compound, space group, functional, width of the hyperbolic region [eV], interband ε2 averaged over 800–2500 nm
tetragonal Rh4CuZn5, #123, r²SCAN, 0.00, 23
Nb3Ru, Cmcm, r²SCAN, 0.00, 61
orthorhombic La5CoAu2, #55, r²SCAN, 0.00, 42
orthorhombic Ti3V2Mo3, #71, r²SCAN, 0.00, 54